Calculated properties

rev-vdW-DF2 run on a bilayer of GaSe-type Ga2SSe (Se-Ga-Ga-S from the bottom) on GaS in AbbA BccB stacking, sites lettered from the bottom, anions in capitals, strained to a common lattice (remark: not checked against measurements) finished: electrostatic potential jump from the vacuum below to the vacuum above = -253.6 mV, frequency of the shearing vibration between rigid layers = 14.1 cm⁻¹, interlayer breathing mode frequency in the rigid-layer approximation = 28.0 cm⁻¹
RPBE//rev-vdW-DF2 run on CH3CHCHC(CH3)O_ads → CH3CCHC(CH3)O_ads + H_ads on aluminum-terminated Ni2Al3(10-11) finished: activation energy from the adsorbed reactant = 1.92 eV, E_a,app (from the gas-phase reactant) = -0.08 eV
r²SCAN+rVV10 run on α-cristobalite SiO2(101) with 4.9 single silanols per nm², band of the torsion of OH bonded to Si (mixed with the torsion of NH2 bonded to N; 3 modes per cell) at the reacting site after the step O-MoCl4* + N2H4 → O-MoCl3(NHNH2)* + HCl (earlier: MoCl5 binds at O-H and loses Cl as HCl), 1.6 nm² cell (remark: such values missed their lab check in r2SCAN+rVV10; the product may have lower forms; less sure, as it couples to atoms that were held) finished: intensity-weighted harmonic frequency ΣI_iω_i/ΣI_i = 543 cm⁻¹, harmonic frequency with H replaced by D = 404 cm⁻¹
HSE06 + one-dimensional multiphonon theory run on 4H-silicon carbide, N-vacancy pair (N_C–Va_Si), hk configuration, C(h) and Si(k) sites, total magnetic moment 1 μ_B for q = 0 and 2 μ_B for q = -1 (remark: may be a broken-symmetry spin state; other routes probably dominate; depends on where the coupling is taken; such values missed their lab check badly, and real capture can be far faster) finished: direct multiphonon hole capture cross-section at room temperature, charge state -1 = 2.6e-21 cm², direct multiphonon hole capture cross-section at 150 K, charge state -1 = 2.8e-21 cm², direct multiphonon hole capture cross-section at 450 K, charge state -1 = 4.7e-21 cm², nonradiative hole capture coefficient at room temperature, direct multiphonon emission, for a centre initially in charge state -1 = 2.4e-14 cm³/s, E_a of the hole-capture cross-section σ_p(T) around 300 K (initial charge state q = -1) = 0.02 eV
ωB97M-V//ωB97X-D3(BJ) run on gas-phase ligand exchange SiH2(OCH3)2 + SiH4 → SiH3OCH3 + SiH3OCH3 (remark: not checked against measurements) finished: enthalpy of reaction at 298 K = 30.3 kJ/mol, Gibbs free energy of reaction at 100 °C and 1 bar = 19.1 kJ/mol, Gibbs free energy of reaction at 200 °C and 1 bar = 15.6 kJ/mol, Gibbs free energy of reaction at 300 °C and 1 bar = 12.0 kJ/mol, Gibbs free energy of reaction at 400 °C and 1 bar = 8.3 kJ/mol
r²SCAN+rVV10 run on bare MgO(100), ligand transfer O* + TiF4 → O-TiF3* + F*, which hands F to a top Mg atom (originally bonded to 5 O), 1.41 nm² cell (remark: the saddle may be that of another motion) finished: Bader charge of the reacting Mg atom in the activated complex = 1.76 e, Bader charge of the reacting O atom in the activated complex = -1.33 e, Bader charge of the reacting Ti atom in the activated complex = 2.34 e, Bader charge of the reacting F atom in the activated complex = -0.92 e
LAK ΔSCF on r²SCAN geometries run on amorphous phase of In-Ga-Zn-O with 3:2:1 cation stoichiometry, In atom (neighbours O at 2.12, 2.12, 2.14, 2.18 and 2.19 Å; nearest metal In at 3.10 Å; 3.3 Å from the defect) at interstitial H (charge +1; as a hydroxyl; nearest metals In at 2.4 Å, In at 2.6 Å, Ga at 3.0 Å, In at 3.1 Å and In at 3.3 Å) (remark: not checked against measurements; a learned potential made the glass; without the cell's charged background, about 0.2 eV higher per unit of positive charge) finished: In 3d binding energy relative to the average for indium in the defect-free film = 0.29 eV
RPBE on rescaled r²SCAN geometries run on NbAs (I41md), free-standing 0.68 nm thick (112) film, 6 atomic layers, unlike faces with the top one Nb-terminated, with 3.2 H atoms/nm² adsorbed in an ordered layer on the top face, 300 K, current along [11-1] (remark: not checked against measurements; functionals differ widely on its moments; very sensitive to the Fermi level) finished: ballistic conductance per unit width = 0.912 G₀/nm, ballistic conductance per unit cross-sectional area = 0.103 ×10¹⁵ S/m², conductance per unit cross section relative to bulk in the ballistic limit = 3.24, conductivity normalised by its bulk value at the same constant τ = 1.49, G↑/(G↑ + G↓) in the ballistic limit (↑ = majority spin) = 56 %, ballistic conductance ratio G/G_clean (same crystallographic direction) = 0.777